{"compound": "SrGaAlS4", "space_group": "P4/nbm", "method": "r2SCAN", "calculated band gap [eV]": 3.11}
{"compound": "AlGaN2", "space_group": "Pmc2_1", "system": "(001) plane strained biaxially by -2%", "method": "vdW-DF", "calculated band gap [eV]": 3.44}